Simulation summary

With r2SCAN, we obtain for an N vacancy with extra S near the Si3N4/SiO2 interface (1.1 Å into the amorphous SiO2 from interface 1) (remark: one site in one model; the same calculation in HSE06 missed its lab check) a transition level above valence band of amorphous Si3N4 (+1/-1) of 2.00 eV.